DFT results

| compound | symmetry | system | functional | result |
|---|---|---|---|---|
| AlBi₂S₄I | C2/m | +1% biaxial strain in the (001) plane | DFT (r2SCAN) | first-shell S bond distance (max.) 2.668 angstrom; out-of-plane strain normal to (001) -0.812 % |
| ordered Mg₀.₈Zn₀.₂S₀.₂Se₀.₈ | P1 | -2% uniaxial strain along [001] | hybrid DFT (HSE06) | first-shell S bond distance (max.) 2.462 angstrom; mean ε_trans 0.667 % |
| PdS2 | Pnnm | +3.6% biaxial strain in the (100) plane | DFT (r2SCAN) | first-shell S bond distance (max.) 2.023 angstrom; out-of-plane strain normal to (100) -3.951 % |
| Ag2CaSiS4 | Pmn21 | +1.5% biaxial strain in the (001) plane | DFT (r2SCAN) | first-shell S bond distance (max.) 2.151 angstrom; out-of-plane strain normal to (001) -2.018 % |
| AgCuS (silver copper sulfide) | Cmcm | -1% biaxial strain in the (001) plane | DFT (r2SCAN) | first-shell S bond distance (max.) 2.442 angstrom; out-of-plane strain normal to (001) 1.105 % |
| In₅As₃S₃ | Pmm2 | +3.6% biaxial strain in the (010) plane | hybrid DFT (HSE06) | first-shell S bond distance (max.) 2.598 angstrom; out-of-plane strain normal to (010) -1.438 % |
| C₁₆H₁₀HgN₄S₄ | C2 | at 2 GPa | HSE06+D3 | first-shell S bond distance (max.) 1.718 angstrom; relative change in volume ΔV/V0 -13.06 % |
| C28H16S2 | P21/c | at 6 GPa | r2SCAN+D3(BJ) | first-shell S bond distance (max.) 1.731 angstrom; relative change in volume ΔV/V0 -18.60 % |
| orthorhombic copper cadmium germanium sulfide | - | +1% biaxial strain in the (010) plane | hybrid DFT (HSE06) | first-shell S bond distance (max.) 2.576 angstrom; out-of-plane strain normal to (010) -0.878 % |
| TaHfS₂Se₂ | C2/m | -2.25% biaxial strain in the (100) plane | r2SCAN+D3(BJ) | first-shell S bond distance (max.) 2.508 angstrom; out-of-plane strain normal to (100) 0.886 % |
| ScIn2S4 | Imma | - | DFT (r2SCAN) | first-shell S bond distance (max.) 2.679 angstrom |
| C17H13F3O5S | P-1 | - | rVV10 | first-shell S bond distance (max.) 1.612 angstrom |
| CuLi₂SbS₄ | Pc | -2% biaxial strain in the (001) plane | DFT (r2SCAN) | first-shell S bond distance (max.) 2.480 angstrom; out-of-plane strain normal to (001) 2.142 % |
| V2MoS8 | Cmm2 | at 1 GPa | r2SCAN+D3(BJ) | first-shell S bond distance (max.) 2.379 angstrom; relative change in volume ΔV/V0 -4.151 % |
| Hf₃SSe₃Te₂ | Cm | +1.6% biaxial strain in the (100) plane | r2SCAN+D3(BJ) | first-shell S bond distance (max.) 2.540 angstrom; out-of-plane strain normal to (100) -1.560 % |
| Al₈C₂S₇O | Cm | +1.5% biaxial strain in the (010) plane | hybrid DFT (HSE06) | first-shell S bond distance (max.) 2.401 angstrom; out-of-plane strain normal to (010) -0.775 % |
| C₄H₁₂F₄O₂S₂Sn₂ | P1̄ | at 3 GPa | r2SCAN+D3(BJ) | first-shell S bond distance (max.) 1.536 angstrom; relative change in volume ΔV/V0 -14.49 % |
| HfS3 | P21/m | +3% uniaxial strain along [100] | HSE06+D3 | first-shell S bond distance (max.) 2.754 angstrom; mean ε_trans -0.418 % |
| HfZr2S3Te3 | Cm | -2.4% biaxial strain in the (001) plane | r2SCAN+D3(BJ) | first-shell S bond distance (max.) 2.574 angstrom; out-of-plane strain normal to (001) 1.353 % |
| SnPbLi₂S₂Se₂ | P2 | +1.5% biaxial strain in the (001) plane | hybrid DFT (HSE06) | first-shell S bond distance (max.) 2.502 angstrom; out-of-plane strain normal to (001) -1.146 % |
| Ag2Te2S | C2/m | +1.5% uniaxial strain along [010] | DFT (r2SCAN) | first-shell S bond distance (max.) 2.721 angstrom; mean ε_trans -0.616 % |
| SO₂ (sulfur dioxide) | Aea2 | at 0.5 GPa | HSE06+D3 | first-shell S bond distance (max.) 1.423 angstrom; relative change in volume ΔV/V0 -5.859 % |
| C₃S₂ (carbon subsulfide) | Cmce | - | HSE06+D3 | first-shell S bond distance (max.) 1.542 angstrom |
| C₇H₁₆F₃NO₃S | P1̄ | - | HSE06+D3 | first-shell S bond distance (max.) 1.440 angstrom |
| C₇H₅NS₅ | P1̄ | -1.5% uniaxial strain along [100] | r2SCAN+D3(BJ) | first-shell S bond distance (max.) 1.699 angstrom; mean ε_trans 0.384 % |
| C₆H₅N₃OS | P2₁ | - | r2SCAN+D3(BJ) | first-shell S bond distance (max.) 1.716 angstrom |
| Pb₆STe₅ | C2/m | +2% biaxial strain in the (010) plane | DFT (r2SCAN) | first-shell S bond distance (max.) 3.151 angstrom; out-of-plane strain normal to (010) -1.373 % |
| BiIn₂S₄ | Imma | - | DFT (r2SCAN) | first-shell S bond distance (max.) 2.831 angstrom |
| C10H4N2S2 | P21/c | +3% biaxial strain in the (010) plane | r2SCAN+D3(BJ) | first-shell S bond distance (max.) 1.728 angstrom |
| CuHg2InS4 | Cm | -1.2% biaxial strain in the (100) plane | DFT (r2SCAN) | first-shell S bond distance (max.) 2.622 angstrom; out-of-plane strain normal to (100) 0.958 % |
| C₂₀H₁₂N₄S₄ | C2/c | at 3 GPa | r2SCAN+D3(BJ) | first-shell S bond distance (max.) 1.731 angstrom; relative change in volume ΔV/V0 -13.35 % |
| Ge6S3Se2Te | Cm | +1.2% biaxial strain in the (001) plane | DFT-PBEsol | first-shell S bond distance (max.) 3.092 angstrom; out-of-plane strain normal to (001) -0.829 % |